With PBEsol, we obtain for CaCu2Al (space group No. 166) an elastic tensor component C13 of 19.95 GPa, an elastic tensor component C33 of 80.21 GPa, an elastic tensor component C44 of 18.34 GPa, a Poisson's ratio ν_H in the Hill approximation of 0.262, a polycrystalline longitudinal sound velocity of 5.001 km s⁻¹ and a polycrystalline shear wave velocity of 2.842 km s⁻¹.
With r2SCAN, we obtain for MnCo2Pd9 (space group No. 123) (at the lattice parameters of MnCo2Ni9) an elastic tensor component C13 of 568.3 GPa, an elastic tensor component C33 of 767.1 GPa, an elastic tensor component C44 of 283.4 GPa, a largest on-site spin moment of 3.702 μB, a Poisson's ratio ν_H in the Hill approximation of 0.368 and a polycrystalline longitudinal sound velocity of 7.825 km s⁻¹.
With PBEsol, we obtain for MgCuSe2 (space group No. 187) an elastic tensor component C13 of 28.91 GPa, an elastic tensor component C33 of 139.0 GPa, an elastic tensor component C44 of 11.83 GPa, a Poisson's ratio ν_H in the Hill approximation of 0.395, a polycrystalline longitudinal sound velocity of 4.176 km s⁻¹ and a polycrystalline shear wave velocity of 1.738 km s⁻¹.
Calculations on Pt2CoAl4 (space group P4/mmm) with r2SCAN yield an elastic tensor component C13 of 127.3 GPa, an elastic tensor component C33 of 236.6 GPa, an elastic tensor component C44 of 84.10 GPa, a largest on-site spin moment of 1.475 μB, a Poisson's ratio ν_H in the Hill approximation of 0.308 and a polycrystalline longitudinal sound velocity of 5.399 km s⁻¹.
Calculations on EuRuAs (space group No. 129) with HSE06+D3(BJ) yield an elastic tensor component C13 of 53.90 GPa, an elastic tensor component C33 of 88.14 GPa, an elastic tensor component C44 of 33.84 GPa, a largest on-site spin moment of 7.110 μB, a Poisson's ratio ν_H in the Hill approximation of 0.252 and a polycrystalline longitudinal sound velocity of 4.051 km s⁻¹.
With r2SCAN, we obtain for TaPd2In (space group No. 123) (at the lattice parameters of ZrPd2In) an elastic tensor component C13 of 82.71 GPa, an elastic tensor component C33 of 127.7 GPa, an elastic tensor component C44 of 23.36 GPa and a Poisson's ratio ν_H in the Hill approximation of 0.424.
With r2SCAN, we obtain for YIn3AlN5 (space group No. 160) an elastic tensor component C13 of 87.69 GPa, an elastic tensor component C33 of 280.6 GPa, an elastic tensor component C44 of 10.79 GPa and a Poisson's ratio ν_H in the Hill approximation of 0.394.
Calculations on BaLa2Cu (space group R-3m) with PBEsol yield an elastic tensor component C13 of 13.68 GPa, an elastic tensor component C33 of 37.53 GPa, an elastic tensor component C44 of 8.85 GPa, a Poisson's ratio ν_H in the Hill approximation of 0.375, a polycrystalline longitudinal sound velocity of 2.083 km s⁻¹ and a polycrystalline shear wave velocity of 0.931 km s⁻¹.
With PBEsol, we obtain for wurtzite magnesium telluride an elastic tensor component C13 of 26.25 GPa, an elastic tensor component C33 of 56.24 GPa, an elastic tensor component C44 of 9.85 GPa, a Poisson's ratio ν_H in the Hill approximation of 0.361, a polycrystalline longitudinal sound velocity of 3.687 km s⁻¹ and a polycrystalline shear wave velocity of 1.717 km s⁻¹.
With PBEsol, we obtain for Cd2GeTe4 (space group I-42m) an elastic tensor component C13 of 22.23 GPa, an elastic tensor component C33 of 32.07 GPa, an elastic tensor component C44 of 18.80 GPa, a Poisson's ratio ν_H in the Hill approximation of 0.298, a polycrystalline longitudinal sound velocity of 2.656 km s⁻¹ and a polycrystalline shear wave velocity of 1.423 km s⁻¹.
Calculations on K2BrI (space group No. 123) with r2SCAN yield an elastic tensor component C13 of 3.86 GPa, an elastic tensor component C33 of 33.94 GPa, an elastic tensor component C44 of 4.38 GPa, a Poisson's ratio ν_H in the Hill approximation of 0.273, a polycrystalline longitudinal sound velocity of 2.857 km s⁻¹ and a polycrystalline shear wave velocity of 1.597 km s⁻¹.
Calculations on BaAt2 (space group No. 164) with r²SCAN+D3(BJ) yield an elastic tensor component C13 of 7.05 GPa, an elastic tensor component C33 of 12.27 GPa, an elastic tensor component C44 of 4.50 GPa and a Poisson's ratio ν_H in the Hill approximation of 0.305.
With PBEsol, we obtain for Cs2Li4ReO6 (space group No. 164) an elastic tensor component C13 of 23.14 GPa, an elastic tensor component C33 of 122.9 GPa, an elastic tensor component C44 of 23.90 GPa, a Poisson's ratio ν_H in the Hill approximation of 0.260, a polycrystalline longitudinal sound velocity of 4.330 km s⁻¹ and a polycrystalline shear wave velocity of 2.467 km s⁻¹.
With r2SCAN, we obtain for aluminium(II) oxide (AlO) (space group No. 92) an elastic tensor component C13 of 81.60 GPa, an elastic tensor component C33 of 223.1 GPa, an elastic tensor component C44 of 51.44 GPa and a Poisson's ratio ν_H in the Hill approximation of 0.324.
With BEEF-vdW, we obtain for AgPbTeF (space group No. 129) an elastic tensor component C13 of 34.75 GPa, an elastic tensor component C33 of 54.60 GPa, an elastic tensor component C44 of 16.34 GPa, a Poisson's ratio ν_H in the Hill approximation of 0.337, a polycrystalline longitudinal sound velocity of 2.900 km s⁻¹ and a polycrystalline shear wave velocity of 1.438 km s⁻¹.
With PBEsol, we obtain for TaNb2TiCo8 (space group No. 156) an elastic tensor component C13 of 163.6 GPa, an elastic tensor component C33 of 431.8 GPa, an elastic tensor component C44 of 74.66 GPa, a largest on-site spin moment of 0.642 μB, a Poisson's ratio ν_H in the Hill approximation of 0.316 and a polycrystalline longitudinal sound velocity of 6.163 km s⁻¹.
With rVV10, we obtain for MoSeTe (space group No. 156) (at the lattice parameters of MnSeTe) an elastic tensor component C13 of 40.67 GPa, an elastic tensor component C33 of 90.58 GPa, an elastic tensor component C44 of 38.99 GPa and a Poisson's ratio ν_H in the Hill approximation of 0.259.
With BEEF-vdW, we obtain for Hf2MoPt (space group No. 123) an elastic tensor component C13 of 113.3 GPa, an elastic tensor component C33 of 277.9 GPa, an elastic tensor component C44 of 62.71 GPa, a Poisson's ratio ν_H in the Hill approximation of 0.326, a polycrystalline longitudinal sound velocity of 4.219 km s⁻¹ and a polycrystalline shear wave velocity of 2.144 km s⁻¹.
Calculations on Cs2MgSnSe4 (space group No. 121) with PBEsol yield an elastic tensor component C13 of 7.51 GPa, an elastic tensor component C33 of 69.78 GPa, an elastic tensor component C44 of 8.89 GPa, a Poisson's ratio ν_H in the Hill approximation of 0.276, a polycrystalline longitudinal sound velocity of 2.738 km s⁻¹ and a polycrystalline shear wave velocity of 1.524 km s⁻¹.
Calculations on Fe5Mn3 (space group No. 139) with r2SCAN yield an elastic tensor component C13 of 118.4 GPa, an elastic tensor component C33 of 211.6 GPa, an elastic tensor component C44 of 133.9 GPa, a largest on-site spin moment of 3.183 μB, a Poisson's ratio ν_H in the Hill approximation of 0.256 and a polycrystalline longitudinal sound velocity of 5.894 km s⁻¹.
With PBEsol, we obtain for Pd2AuIn (space group No. 123) an elastic tensor component C13 of 143.0 GPa, an elastic tensor component C33 of 221.6 GPa, an elastic tensor component C44 of 84.56 GPa, a Poisson's ratio ν_H in the Hill approximation of 0.336, a polycrystalline longitudinal sound velocity of 4.318 km s⁻¹ and a polycrystalline shear wave velocity of 2.147 km s⁻¹.
Calculations on Fe3GaTl2 (space group P4/mmm) with PBEsol yield an elastic tensor component C13 of 83.36 GPa, an elastic tensor component C33 of 117.5 GPa, an elastic tensor component C44 of 34.73 GPa, a Poisson's ratio ν_H in the Hill approximation of 0.374, a polycrystalline longitudinal sound velocity of 3.457 km s⁻¹ and a polycrystalline shear wave velocity of 1.553 km s⁻¹.
With PBEsol, we obtain for MnFe2PdNi2 (space group No. 99) an elastic tensor component C13 of 159.3 GPa, an elastic tensor component C33 of 276.7 GPa, an elastic tensor component C44 of 118.1 GPa, a largest on-site spin moment of 3.369 μB, a Poisson's ratio ν_H in the Hill approximation of 0.298 and a polycrystalline longitudinal sound velocity of 5.635 km s⁻¹.
With PBEsol, we obtain for CrMoC2 (space group No. 187) an elastic tensor component C13 of 191.7 GPa, an elastic tensor component C33 of 857.6 GPa, an elastic tensor component C44 of 273.0 GPa, a Poisson's ratio ν_H in the Hill approximation of 0.223, a polycrystalline longitudinal sound velocity of 9.447 km s⁻¹ and a polycrystalline shear wave velocity of 5.640 km s⁻¹.